{"formula": "Co-Pd-Ni compound CoPdNi", "sg": "P3m1", "case": "(11-20) facet, 5.2 Å slab", "xc": "PBEsol", "electron work function [eV]": 4.6}
{"formula": "Fe2Si", "sg": "P-3m1", "case": "(10-10) surface, 13.6 Å film", "xc": "CHGNet 0.3.0 (machine-learned potential)", "E_surf [J m⁻²]": 1.3}
{"formula": "Hf2SSeTe2", "sg": "Cm", "case": "substitutional As impurity at the S site, substitution level 1/6", "xc": "LDA", "density of electronic states g(E) within roughly 0.4 eV on either side of the Fermi level [states/eV per atom]": 0.210}
{"formula": "rubidium indium telluride RbInTe2", "case": "(101)-cut slab, ca. 8 Å thick, outermost rubidium exchanged for gold", "xc": "TPSS", "IP [eV]": 5.3}
{"formula": "Zn5S3SeTe", "sg": "Imm2", "case": "(100) surface, 7.9 Å film", "xc": "HSE06", "IP [eV]": 5.7}
{"formula": "Sr-Pt-Cd compound Sr2Pt2Cd", "sg": "Immm", "case": "(100) facet, 4.5 Å slab", "xc": "r²SCAN", "remark": "doubtful", "density of electronic states g(E) within roughly 0.2 eV on either side of the Fermi level [states/eV per atom]": 0.278}
{"formula": "indium vanadium carbide InVC2", "sg": "P3m1", "xc": "SevenNet-l3i5 (machine-learned potential)", "bulk modulus [GPa]": 111}
{"formula": "tantalum vanadium oxide TaVO5", "sg": "P2_1/m", "case": "(010) facet, 9.3 Å slab", "xc": "HSE06", "calculated energy band gap [eV]": 2.5}
{"formula": "Ge3C", "sg": "P-6m2", "case": "(11-20) facet, 3.6 Å slab", "xc": "PBE", "remark": "doubtful", "density of electronic states g(E) within roughly 0.2 eV on either side of the Fermi level [states/eV per atom]": 0.280}
{"formula": "InBP2", "sg": "R3m", "xc": "vdW-DF", "density of electronic states g(E) within roughly 0.4 eV on either side of the Fermi level [states/eV per atom]": 0.064}
{"formula": "Ag-Cu-Sn compound AgCuSn", "sg": "I4/mmm", "xc": "LDA", "density of electronic states g(E) within roughly 0.2 eV on either side of the Fermi level [states/eV per atom]": 0.336}
{"formula": "vanadium tungsten silicide VWSi4", "sg": "Cmmm", "case": "(010) facet, 7.8 Å slab", "xc": "PBEsol", "density of electronic states g(E) within roughly 0.2 eV on either side of the Fermi level [states/eV per atom]": 0.638}
{"formula": "orthorhombic tungsten diphosphide", "case": "(010) facet, 11.1 Å slab", "xc": "revPBE", "electron work function [eV]": 4.7}
{"formula": "PtNiSi2", "sg": "Pmn21", "case": "(100) surface, 7.0 Å film", "xc": "RPBE", "electron work function [eV]": 4.7}
{"formula": "Ge3Si3N8", "sg": "R3", "case": "substitutional Se impurity at the N site (next to 3 Si), substitution level 1/16", "xc": "PBEsol", "remark": "doubtful", "substitutional energy [eV]": 4.6}
{"formula": "anti-Ruddlesden-Popper Sr4Sb2O", "sg": "I4/mmm", "case": "(100) facet, 12.3 Å slab", "xc": "PBEsol", "E_surf [J m⁻²]": 0.8}
{"formula": "ZnCd3S2Se2", "sg": "Cm", "case": "(010) facet, 8.4 Å slab", "xc": "LDA", "remark": "doubtful: it includes the strain energy of another functional's geometry", "E_surf [J m⁻²]": 0.4}
{"formula": "rock-salt cadmium selenide", "case": "(001) facet, 8.6 Å slab", "xc": "PBE", "E_surf [J m⁻²]": 0.2}
{"formula": "hafnium zirconium titanium oxide HfZr2TiO8", "sg": "Amm2", "xc": "HSE06", "calculated energy band gap [eV]": 4.4}
{"formula": "antiperovskite Sc3AlC", "sg": "Pm-3m", "case": "neutral C-on-Al antisite, 40-atom cell, from the pure elements", "xc": "LAK", "remark": "doubtful: it includes the strain energy of another functional's geometry", "E_form [eV]": 3.7}
{"formula": "full-Heusler SnFe2Ti", "case": "(110) facet, 6.3 Å slab", "xc": "SevenNet-l3i5 (machine-learned potential)", "E_surf [J m⁻²]": 1.3}
{"formula": "GaInAsSb", "sg": "R3m", "case": "(11-20) surface, 6.6 Å film", "xc": "PET-OMat-S (machine-learned potential)", "E_surf [J m⁻²]": 0.3}
{"formula": "Nb3W2C2N3", "sg": "P3m1", "case": "B substituting for C (site 1 of 2), 25% B", "xc": "PBE", "unit cell dimension a [Å]": 2.956, "lattice parameter c [Å]": 14.43, "mean dopant-site bond length (CN = 6) [Å]": 2.253, "ΔV/V (per-atom volumes) [%]": 0.887}
{"formula": "alpha-V2O5", "sg": "Pmmn", "case": "(010) surface, 17.3 Å film", "xc": "PBE", "IP [eV]": 6.6}